Calculated properties

Formula, Symmetry, System, Functional, Density of states within about 0.2 eV of the Fermi level [states/eV per atom]
LuYAsSb, R3m, on the lattice of LaYAsSb, DFT-HSE06, 0.070